Simulation summary

Task: estimate the DFT-r2SCAN result for hexagonal HfAu2Zn [P6_3/mmc].
Answer: volume 18.0 Å³/atom

Q: What does DFT-r2SCAN give for tetragonal Hf2TiRu [P4/mmm]?
A: The electrons per atom (filled shells, Hf 5d) is 3.0, the band centre from the Fermi level (filled shells, Hf 5d) is -2.09 eV, the electrons per atom (filled shells, Ti 3d) is 2.9, the band centre from the Fermi level (filled shells, Ti 3d) is -1.07 eV, the electrons per atom (filled shells, Ru 4d) is 7.4 and the band centre from the Fermi level (filled shells, Ru 4d) is -2.71 eV.